Computed values

Formula; Method; d_max(Ti-N) within the adsorbate [Å]; C–N bond distance in the adsorbate [Å]; d_max(Ti-Cl) within the adsorbate [Å]
Ti(CH3NCH2)(N(CH3)2)Cl2 adsorbed on Si-terminated C54-TiSi2(111); rev-vdW-DF2; 2.39; 1.48; 2.36